DFT results

1. Ba₃Sc₁₀Ru₈ intermetallic (space group P4/mmm): DFT (r2SCAN) (remark: the magnetic order is undecided) net magnetic moment μ 0.02 μB/atom
2. NiFeCrSnO₆ (space group R3): r²SCANh net magnetic moment μ 0.00 μB/atom
3. GeV2O4 (space group Fd-3m): DFT (r2SCAN) net magnetic moment μ 0.00 μB/atom
4. magnesium manganese molybdenum oxide MgMn₃Mo₄O₁₆ (space group P2): r²SCAN+U net magnetic moment μ 0.21 μB/atom
5. yttrium vanadium oxide Y₇V₈O₂₄ (space group P1): DFT (r2SCAN) (remark: the magnetic order is undecided) net magnetic moment μ 0.03 μB/atom
6. cesium sodium titanium oxide Cs₃Na₂Ti₈O₁₈ (space group Pm): DFT (r2SCAN) (remark: the magnetic order is undecided) net magnetic moment μ 0.03 μB/atom
7. MnRhBi3 (space group Cmmm): r²SCAN+rVV10 net magnetic moment μ 0.00 μB/atom
8. Co₅Al₃ intermetallic (space group Cmmm): DFT (r2SCAN) net magnetic moment μ 0.75 μB/atom
9. mercury cadmium zinc oxide HgCd₂ZnO₄ (space group P3m1): DFT (r2SCAN) net magnetic moment μ 0.00 μB/atom
10. BaLa₂PdPt₂ intermetallic (space group Cmcm): r²SCAN+rVV10 net magnetic moment μ 0.00 μB/atom
11. La₃YSi₄O₁₄ (space group P1): DFT (r2SCAN) net magnetic moment μ 0.00 μB/atom
12. WAlCN (space group P6₃mc): DFT (r2SCAN) net magnetic moment μ 0.00 μB/atom